First-principles data

With r²SCAN+rVV10, we obtain for a Pca2_1 HfO2 (001) slab in vacuum (6 cation layers) (polar c axis, 1 O replaced by N on the positive surface and as many H⁺ adsorbed on the negative surface per 26 Å² cell) (remark: not checked against measurements; rough, as the bare film leaves this phase) an energy change from the bare film (per pair of charges put on the faces, taking up NH3 and giving off H2O, negative if favorable) of 2.905 eV.
With one-shot HSE06 on r²SCAN+rVV10 orbitals and geometries, we obtain for a vacuum-separated ZrO2 (100) slab containing 8 cation planes and constructed from the tetragonal structure (space group P42/nmc) (5 adsorbed H2O per face per 37 Å² surface unit cell, indices based on a 3.6 × 3.6 × 5.2 Å unit cell) (remark: the same calculation in r2SCAN+rVV10 missed its lab check; rough, as the bare film leaves this phase) an energy change from the bare film (per H2O taken up, negative if favorable) of -0.806 eV.